Simulation summary

Formula & Symmetry & Method & Result \\
\hline
CaVSi$_{4}$O$_{10}$ & P4/ncc & r²SCAN+U & average atomic basin volume of calcium from Bader analysis 12.2 Å3; average atomic basin volume of vanadium from Bader analysis 15.6 Å3; average atomic basin volume of silicon from Bader analysis 2.7 Å3; average atomic basin volume of oxygen from Bader analysis 17.0 Å3 \\
C$_{12}$H$_{7}$FeNO$_{3}$S$_{3}$ & P2$_{1}$ & r²SCAN+rVV10 & average atomic basin volume of nitrogen from Bader analysis 11.7 Å3; average atomic basin volume of hydrogen from Bader analysis 6.6 Å3; average atomic basin volume of iron from Bader analysis 10.2 Å3; average atomic basin volume of carbon from Bader analysis 10.3 Å3; average atomic basin volume of oxygen from Bader analysis 20.1 Å3; average atomic basin volume of sulfur from Bader analysis 26.6 Å3 \\
HfPt$_{9}$In$_{2}$ & P4/mmm & r2SCAN & average atomic basin volume of hafnium from Bader analysis 11.2 Å3; average atomic basin volume of platinum from Bader analysis 17.4 Å3; average atomic basin volume of indium from Bader analysis 12.9 Å3 \\
Ba$_{6}$PtIn$_{2}$ & P2$_{1}$/c & r2SCAN & average atomic basin volume of barium from Bader analysis 39.8 Å3; average atomic basin volume of platinum from Bader analysis 40.9 Å3; average atomic basin volume of indium from Bader analysis 70.7 Å3 \\
KGaF$_{4}$ & Pnma & r2SCAN & average atomic basin volume of potassium from Bader analysis 18.9 Å3; average atomic basin volume of gallium from Bader analysis 6.5 Å3; average atomic basin volume of fluorine from Bader analysis 14.7 Å3 \\
CuTa2O6 & Pmmm & r²SCAN+U & average atomic basin volume of copper from Bader analysis 9.4 Å3; average atomic basin volume of tantalum from Bader analysis 9.0 Å3; average atomic basin volume of oxygen from Bader analysis 13.0 Å3 \\
Hf2Se3 & C2/m & r2SCAN & average atomic basin volume of hafnium from Bader analysis 13.9 Å3; average atomic basin volume of selenium from Bader analysis 28.2 Å3 \\
HfZr3Ag2 & P4mm & r2SCAN & average atomic basin volume of hafnium from Bader analysis 19.6 Å3; average atomic basin volume of zirconium from Bader analysis 18.8 Å3; average atomic basin volume of silver from Bader analysis 24.0 Å3 \\
Na$_{2}$CdCl$_{4}$ & Pbam & r2SCAN & average atomic basin volume of sodium from Bader analysis 9.7 Å3; average atomic basin volume of cadmium from Bader analysis 15.9 Å3; average atomic basin volume of chlorine from Bader analysis 31.8 Å3 \\
Sr$_{2}$Ag$_{4}$Zn$_{3}$Sn & P$\bar{4}$m2 & r2SCAN & average atomic basin volume of strontium from Bader analysis 20.1 Å3; average atomic basin volume of silver from Bader analysis 25.1 Å3; average atomic basin volume of zinc from Bader analysis 19.2 Å3; average atomic basin volume of tin from Bader analysis 27.0 Å3 \\
FeRh$_{3}$Ga$_{2}$ & P4/mmm & r2SCAN & average atomic basin volume of iron from Bader analysis 10.2 Å3; average atomic basin volume of rhodium from Bader analysis 16.3 Å3; average atomic basin volume of gallium from Bader analysis 10.8 Å3 \\
Sr$_{2}$YbMoO$_{6}$ & P2$_{1}$/c & r²SCAN+U & average atomic basin volume of strontium from Bader analysis 16.4 Å3; average atomic basin volume of ytterbium from Bader analysis 12.0 Å3; average atomic basin volume of molybdenum from Bader analysis 9.1 Å3; average atomic basin volume of oxygen from Bader analysis 13.8 Å3 \\
Ti$_{3}$Fe & Cmcm & r2SCAN & average atomic basin volume of titanium from Bader analysis 13.9 Å3; average atomic basin volume of iron from Bader analysis 20.9 Å3 \\
Mo$_{2}$Pd$_{4}$Pt$_{3}$ & P$\bar{1}$ & r2SCAN & average atomic basin volume of molybdenum from Bader analysis 13.0 Å3; average atomic basin volume of palladium from Bader analysis 14.6 Å3; average atomic basin volume of platinum from Bader analysis 16.9 Å3 \\
Zr$_{3}$Pt$_{4}$Si$_{4}$ & Immm & r2SCAN & average atomic basin volume of zirconium from Bader analysis 13.8 Å3; average atomic basin volume of platinum from Bader analysis 20.8 Å3; average atomic basin volume of silicon from Bader analysis 13.5 Å3 \\
Ca$_{3}$CrN$_{4}$ & Pnma & r2SCAN & average atomic basin volume of calcium from Bader analysis 12.3 Å3; average atomic basin volume of chromium from Bader analysis 7.5 Å3; average atomic basin volume of nitrogen from Bader analysis 16.0 Å3 \\
CoPtSnO6 & P42nm & r²SCAN+U & average atomic basin volume of cobalt from Bader analysis 7.7 Å3; average atomic basin volume of platinum from Bader analysis 11.8 Å3; average atomic basin volume of tin from Bader analysis 9.9 Å3; average atomic basin volume of oxygen from Bader analysis 11.6 Å3 \\
K3CaCr2Cl9 & P-3m1 & r²SCAN+U+rVV10 & average atomic basin volume of potassium from Bader analysis 23.3 Å3; average atomic basin volume of calcium from Bader analysis 12.2 Å3; average atomic basin volume of chromium from Bader analysis 10.8 Å3; average atomic basin volume of chlorine from Bader analysis 31.3 Å3 \\
Rb$_{4}$MgU$_{3}$O$_{12}$ & Im$\bar{3}$m & r2SCAN & average atomic basin volume of rubidium from Bader analysis 21.8 Å3; average atomic basin volume of magnesium from Bader analysis 5.9 Å3; average atomic basin volume of uranium from Bader analysis 14.0 Å3; average atomic basin volume of oxygen from Bader analysis 14.8 Å3 \\
La$_{3}$YAl$_{8}$ & P3m1 & r2SCAN & average atomic basin volume of lanthanum from Bader analysis 23.5 Å3; average atomic basin volume of yttrium from Bader analysis 17.6 Å3; average atomic basin volume of aluminum from Bader analysis 21.9 Å3 \\
Sr3RhTiO7 & I4mm & r2SCAN & average atomic basin volume of strontium from Bader analysis 16.1 Å3; average atomic basin volume of rhodium from Bader analysis 10.2 Å3; average atomic basin volume of titanium from Bader analysis 6.7 Å3; average atomic basin volume of oxygen from Bader analysis 12.9 Å3 \\
La$_{2}$CrNi$_{3}$As$_{4}$ & P$\bar{4}$m2 & r2SCAN & average atomic basin volume of lanthanum from Bader analysis 20.8 Å3; average atomic basin volume of chromium from Bader analysis 13.1 Å3; average atomic basin volume of nickel from Bader analysis 13.6 Å3; average atomic basin volume of arsenic from Bader analysis 20.5 Å3 \\
BaLa$_{3}$Mn$_{4}$O$_{12}$ & Pmm2 & r²SCAN+U & average atomic basin volume of barium from Bader analysis 19.9 Å3; average atomic basin volume of lanthanum from Bader analysis 17.5 Å3; average atomic basin volume of manganese from Bader analysis 7.2 Å3; average atomic basin volume of oxygen from Bader analysis 11.6 Å3 \\
Ni$_{2}$MnTe$_{3}$ & P2$_{1}$/m & r²SCAN+rVV10 & average atomic basin volume of nickel from Bader analysis 13.0 Å3; average atomic basin volume of manganese from Bader analysis 12.0 Å3; average atomic basin volume of tellurium from Bader analysis 31.3 Å3 \\
Rb$_{2}$LaPmSe$_{4}$ & P2/m & r²SCAN+rVV10 & average atomic basin volume of rubidium from Bader analysis 28.8 Å3; average atomic basin volume of lanthanum from Bader analysis 22.2 Å3; average atomic basin volume of promethium from Bader analysis 19.7 Å3; average atomic basin volume of selenium from Bader analysis 40.5 Å3 \\
Y$_{4}$PI$_{5}$ & C2/m & r²SCAN+rVV10 & average atomic basin volume of yttrium from Bader analysis 17.2 Å3; average atomic basin volume of phosphorus from Bader analysis 32.0 Å3; average atomic basin volume of iodine from Bader analysis 44.2 Å3 \\
Sc$_{4}$Pd$_{5}$Zn & P4/mmm & r2SCAN & average atomic basin volume of scandium from Bader analysis 10.7 Å3; average atomic basin volume of palladium from Bader analysis 23.0 Å3; average atomic basin volume of zinc from Bader analysis 12.8 Å3 \\
Mg$_{5}$PdPb & P4/mmm & r2SCAN & average atomic basin volume of magnesium from Bader analysis 8.3 Å3; average atomic basin volume of palladium from Bader analysis 55.5 Å3; average atomic basin volume of lead from Bader analysis 54.3 Å3 \\
Sc$_{2}$Pd$_{2}$BiSb & Pm & r2SCAN & average atomic basin volume of scandium from Bader analysis 12.0 Å3; average atomic basin volume of palladium from Bader analysis 23.3 Å3; average atomic basin volume of bismuth from Bader analysis 31.3 Å3; average atomic basin volume of antimony from Bader analysis 29.5 Å3 \\
Ti$_{4}$In$_{3}$Ga & P4/mmm & r2SCAN & average atomic basin volume of titanium from Bader analysis 13.5 Å3; average atomic basin volume of indium from Bader analysis 24.0 Å3; average atomic basin volume of gallium from Bader analysis 19.9 Å3 \\
Sc$_{3}$Zn$_{4}$Ga$_{4}$ & Immm & r2SCAN & average atomic basin volume of scandium from Bader analysis 12.1 Å3; average atomic basin volume of zinc from Bader analysis 17.1 Å3; average atomic basin volume of gallium from Bader analysis 20.4 Å3 \\
Na$_{3}$Ce$_{2}$PuS$_{6}$ & C2/m & r2SCAN & average atomic basin volume of sodium from Bader analysis 9.7 Å3; average atomic basin volume of cerium from Bader analysis 20.3 Å3; average atomic basin volume of plutonium from Bader analysis 20.7 Å3; average atomic basin volume of sulfur from Bader analysis 34.1 Å3 \\